DFT results

Within LDA, Be-substituted polar orthorhombic HfO<sub>2</sub> with Be on 3.12% of cation sites and 1.56% of the O sites vacant to compensate it ((111) film with ε<sub>xx</sub> = ε<sub>yy</sub> = 0% in the film plane, one Hf<sub>31</sub>BeO<sub>63</sub> SQS supercell, homogeneous reversal, former spacer layers carrying the polarization afterwards and former polar layers acting as spacers) (remark: not checked against measurements) is found to have an energy of the reversed state relative to the start, with the dopants left in place of -4.3 meV per formula unit and a spontaneous polarization (half the charge switched along c) of 50.5 μC/cm².
Within r²SCAN, polar orthorhombic (Pca21) ZrO2 with Lu on 6.25% of the cation sites and compensating vacancies on 1.56% of the O sites ((111) film at -2% biaxial strain, one quasi-random Zr30Lu2O63 cell, uniform polarization reversal through the tetragonal structure) (remark: not checked against measurements) is found to have an energy of the reversed state relative to the start, with the dopants left in place of 8.6 meV per formula unit and a spontaneous polarization (half the charge switched along c) of 50.0 μC/cm².
Within GGA-PBEsol, polar orthorhombic (Pca21) HfO2 with Y on 6.25% of the cation sites and compensating vacancies on 1.56% of the O sites ((001) film at 0% biaxial strain, one quasi-random Hf30Y2O63 cell, uniform polarization reversal with the polar and spacer layers swapping roles) (remark: not checked against measurements) is found to have an energy of the reversed state relative to the start, with the dopants left in place of 17.1 meV per formula unit and a spontaneous polarization (half the charge switched along c) of 49.2 μC/cm².